Simulation summary

PET-OMat-S (machine-learned potential) gives Hf5In (P-62m) a ΔHf of -0.05 eV per atom.
PBEsol gives In3AsSb2 (I-4m2) a ΔHf of -0.10 eV per atom.
SCAN gives La3FeSb (P4mm) a ΔHf of -0.52 eV per atom.
vdW-DF-cx gives Mg6Te5S (Pm) a ΔHf of -0.96 eV per atom.
LDA predicts that Ag4SrAs2 (R-3m) has a ΔHf of -0.35 eV per atom.
PET-OMat-S (machine-learned potential) predicts that Mo2MnVPt4 (Cmmm) has a ΔHf of -0.35 eV per atom.
r2SCAN predicts that Hf2Ta2C3 (I4/mmm) has a ΔHf of -0.78 eV per atom.
LDA gives Ti6AlSn (P4/mmm) (remark: doubtful: it includes the strain energy of another functional's geometry) a ΔHf of -0.28 eV per atom.
r2SCAN gives BaNiBr6 (R-3m) a ΔHf of -1.22 eV per atom.
LDA gives tungsten thiotetrachloride (WSCl4) (P-1) (remark: doubtful: it includes the strain energy of another functional's geometry) a ΔHf of -0.96 eV per atom.
MACE-MPA-0 (machine-learned potential) gives PtCoSi (F-43m) a ΔHf of -0.52 eV per atom.
LAK predicts that HfNiCuSi2 (I-4m2) (remark: doubtful: it includes the strain energy of another functional's geometry) has a ΔHf of -0.52 eV per atom.
r2SCAN predicts that W2Ti3C5 (P-6m2) has a ΔHf of -0.28 eV per atom.
HSE06 gives Ti2Ru3RhAl2 (I-4m2) a ΔHf of -1.11 eV per atom.
RPA@r2SCAN gives MgCu2Ga (P4/mmm) a ΔHf of -0.11 eV per atom.
Experimentally, SnS2 (P-3m1) has a formation enthalpy of -153.6 kJ/mol (298 K). PET-OMAD-S (machine-learned potential) gives tin disulfide (SnS2) (Pbcn) a ΔHf of -0.26 eV per atom.
PBEsol predicts that Ni2Ga2Pb (P-3m1) has a ΔHf of -0.11 eV per atom.
HSE06 predicts that Li3F2Cl (P-3m1) has a ΔHf of -2.57 eV per atom.
rMS-RPBEl predicts that Ti6IrSb (Pm-3) has a ΔHf of -0.49 eV per atom.
BEEF-vdW gives Ba2Au3Ga (Pmm2) a ΔHf of -0.73 eV per atom.
r2SCAN predicts that CaMgYWO6 (Cm) has a ΔHf of -2.89 eV per atom.
r2SCAN gives ScAg2InO4 (P-3m1) a ΔHf of -1.87 eV per atom.
PET-OMAD-S (machine-learned potential) gives ZnAlPS (R3m) a ΔHf of -0.71 eV per atom.
PBEsol predicts that Hf2TiRu3Fe3Sn3 (Imm2) has a ΔHf of -0.44 eV per atom.
PBEsol gives Ni8AgAu (P2/m) a ΔHf of 0.17 eV per atom.
PET-MAD-S 1.6+D3(BJ) (machine-learned potential) gives NaH4WNS4 (I-4) a ΔHf of -0.63 eV per atom.
WC predicts that LaNi2Ga2 (I4/mmm) (remark: doubtful: it includes the strain energy of another functional's geometry) has a ΔHf of -0.54 eV per atom.
LDA predicts that ScCu5 (F-43m) has a ΔHf of -0.18 eV per atom.
r2SCAN+rVV10 predicts that Al2Ga2Sb3P (Cmm2) has a ΔHf of -0.26 eV per atom.
rev-vdW-DF2 gives Ag6In (C2/m) (remark: doubtful: it includes the strain energy of another functional's geometry) a ΔHf of -0.03 eV per atom.
PET-OMat-S (machine-learned potential) gives ScIn2GaN4 (C2/m) a ΔHf of -0.32 eV per atom.
PBEsol gives SrAg5 (F-43m) a ΔHf of -0.14 eV per atom.